Calculated properties

amorphous gallium zinc oxide with an atomic Ga:Zn ratio of 2:1, Ga atom (bonded to 4 O at 1.80 to 1.99 Å), melt-quench model no. 8, without defects by LAK on r2SCAN geometries (remark: such values missed their lab check; a learned potential made the glass) => C_Q(⁷¹Ga) 24.4 MHz
amorphous indium gallium oxide with an atomic In:Ga ratio of 1:5, Ga atom (bonded to 5 O; 3.69 Å from the defect) at interstitial H (charge -1; as H on metal; nearest metals Ga at 1.5 Å, Ga at 2.6 Å, Ga at 2.7 Å, In at 2.8 Å and Ga at 3.1 Å) by r2SCAN meta-GGA (remark: such values missed their lab check; a learned potential made the glass; usually not the lowest form at this charge; includes a lasting rearrangement of the glass) => C_Q(⁷¹Ga) -23.1 MHz, η (EFG) 0.85